[r2SCAN] cubic VSi (P213): unit-cell edge length a = 4.711 Å, density = 5.020 g/cc, average nearest-neighbor distance ⟨dNN⟩ = 2.377 Å
[PBEsol] HfTaB4 (P6/mmm): phonon-limited basal-plane resistivity at 300 K = 5.482 μΩ-cm, phonon-limited electrical resistivity ρc at 300 K = 6.592 μΩ-cm, λep = 0.358, conduction-electron mean free path at 300 K = 16.20 nm
[RS-DDH] tetragonal BeInAlSe4 (I-4): theoretical band gap Eg = 2.67 eV
[GW (G0W0@r2SCAN)] triclinic TlInBr2Cl (P1): theoretical band gap Eg = 2.62 eV
[PET-OMat-S (machine-learned potential)] tetragonal RbAgMgCl4 (I4mm): ΔHf = -1.54 eV atom⁻¹
[PBEsol] SnSi3 (R-3m): lowest ω_opt(Γ) (< 0 if imaginary) = 48.29 cm^-1
[HSEsol] Ta2Al (I4/mmm): V/N = 17.1 Å³ per atom
[PBEsol] monoclinic Cs2AuAlH6 (Cm): total (electronic + ionic) dielectric constant = 7.6